Formula  Symmetry  Case  Functional  Remark  Result
amorphous InZnO_x (In/Zn = 1/2)  -  O atom (bonded to 4 Zn; 3.44 Å from the defect) at an O vacancy holding one H (charge -1; as H on metal; the missing O was bonded to 3 Zn; nearest metals Zn at 1.7 Å, Zn at 1.7 Å, Zn at 2.8 Å, Zn at 3.1 Å and In at 3.1 Å)  LAK on r2SCAN geometries  such values missed their lab check; a learned potential made the glass; it may ionize in a larger cell; metals trap two of the electrons, and in HSE06 such forms are almost never as stable as charge +1; includes a lasting rearrangement of the glass  ¹⁷O quadrupole coupling constant (C_Q) 1.88 MHz
α-quartz GeO$_2$  -  silicon–silicon defect pair (Si$_\text{Ge}$–Si$_\text{Ge}$), net charge 0 e  r2SCAN  -  Bader charge on a single O atom at 0.6 Å from the defect centre -1.62 e; Bader charge on a single O atom at 2.1 Å from the defect centre -1.45 e; Bader charge on a single O atom at 2.3 Å from the defect centre -1.45 e; Bader charge on a single O atom at 2.6 Å from the defect centre -1.45 e; Bader charge on a single O atom at 2.7 Å from the defect centre -1.45 e; 2-atom average of the O net atomic charge (Bader) at 2.8 Å from the defect center -1.45 e
F-terminated m-HfO$_2$($\bar{1}$11) (18.3 F nm⁻²)  -  C atom (bonded to H, 2 C and Hf; one of 5 alike) of intact adsorbed HfCp(NMe2)3, coverage = 0.76/nm2  PBEsol ΔSCF on r2SCAN+rVV10 geometries  its lab check passed, but had no case like this; the surface is metastable, as it has a lower form; a bond of the surface opens  BE(C 1s) relative to E$_{vac}$ of the surface prior to adsorption (single-line experimental calibration) 291.17 eV
the gas-phase ion-pair formation e⁻ + GaH(NMe2)2 → GaH(NMe2)⁻ + NMe2⁺ (rearranged) + e⁻  -  -  r2SCAN-D4//ωB97X-D3(BJ)  not checked against measurements  minimum energy thermochemically required for the reaction at 0 K 7.66 eV
amorphous In-Ga-Zn-O (In:Ga:Zn = 1:4:1)  -  O atom (bonded to 2 Ga; to 2 Ga and 1 Zn without the defect; 1.56 Å from the defect) at interstitial H (charge +1; as a hydroxyl; nearest metals Ga at 2.3 Å, Ga at 2.4 Å, Zn at 2.5 Å, Zn at 2.6 Å and Ga at 3.1 Å)  r2SCAN  not checked against measurements; a learned potential made the glass; without the cell's charged background, about 0.2 eV higher per unit of positive charge; with the core hole its sign may differ  O 1s binding energy shift in the initial-state approximation, relative to the O mean in the pristine film 0.19 eV; ΔE$_B$(O 1s, initial state) with respect to the same site in the defect-free cell 0.34 eV
bare monoclinic WO3(001)  -  reaction HfCl4 → HfCl3* + Cl* (dissociative adsorption), 1.08 nm² cell  HSE06-D3(BJ)//r2SCAN+rVV10  r2SCAN+rVV10 missed its lab check on barriers; the saddle may be that of another motion  kinetic barrier, largest minimum-to-TS energy rise 0.69 eV; E$_{TS}$ − E(separated reactants) -0.81 eV; back-reaction barrier (largest minimum-to-saddle climb) 0.06 eV; ΔE‡_overall, largest rise from any state to a subsequent one 0.69 eV
amorphous InGaO_x (In/Ga = 2/1)  -  In atom (bonded to 6 O at 2.10 to 2.30 Å), sample 8, generated by quenching, no defect introduced  r2SCAN with semicore states  such values missed their lab check, which had only other elements; a learned potential made the glass  ¹¹⁵In NQCC (C_Q) 249 MHz
reaction RhO(MeCp)* → RhO* + (MeCp)* on Rh(100)  -  -  rev-vdW-DF2  -  Rh-C bond length in the transition state (breaking bond) 2.85 angstrom; magnitude of the imaginary frequency at the transition state in the rigid-slab approximation 85 cm-1; net QTAIM charge on the adsorbate in the transition state -0.76 e; ΔZPE‡ (forward) -0.02 eV
gaseous MgF(OH)  -  name: fluoro(hydroxo)magnesium  binary-encounter-Bethe (BEB) theory on G0W0 levels//ωB97X-D3(BJ)  not checked against measurements  electron-impact TICS at 12 eV 0.0847 Å²; electron-impact TICS at 15 eV 0.635 Å²; electron-impact TICS at 20 eV 1.85 Å²; electron-impact TICS at 30 eV 3.56 Å²; electron-impact TICS at 50 eV 5.16 Å²; electron-impact TICS at 70 eV 5.67 Å²
gas-phase ion-pair formation e⁻ + VCp(OH) → V(OH)⁺ + Cp⁻ + e⁻  -  -  PBE0-D3(BJ)//ωB97X-D3(BJ)  not checked against measurements  minimum energy thermochemically required for the reaction at 0 K 9.63 eV
α-quartz O$_2$Si  P3$_2$21  sulfur–sulfur defect pair (S$_\text{O}$–S$_\text{O}$), charge +1, spin 1/2, about C2 symmetry, nucleus: S with 2 Si at 2.13 to 2.15 Å, part of the defect and with the most spin, mean of 2 alike  DD-PBE0 on HSE06 geometries  the isotropic part lacks core polarization  ³³S Fermi contact hyperfine coupling 76.5 MHz; uniaxial hyperfine constant (A∥ − a)/2 of sulfur-33 48.0 MHz
V_O + H, one H captured by an O vacancy, in amorphous InGaSnZnO (In:Ga:Sn:Zn = 2:1:1:2)  -  site average  HISS  a learned potential made the glass; not checked against measurements; some of its traps are shallow in r2SCAN, and may ionise in a larger cell; at some sites another trap is over 1 eV lower  charge-state transition level (+1/-1) under the CBM -0.51 eV; position of the +1/-1 charge-state transition below the conduction band bottom, once each charge state has taken any downhill hop -0.55 eV